GeCl4 adsorbed on bare Rh(111), coverage 1.01 per nm², reacted: split into Ge (on Rh) and 4 × Cl (on Rh), 4 Ge-Cl bonds opened by vdW-DF2 (remark: the same calculation in r2SCAN+rVV10 missed its lab check) → adsorption energy with surface reaction, referenced to the gas-phase molecule (exothermic negative) -3.61 eV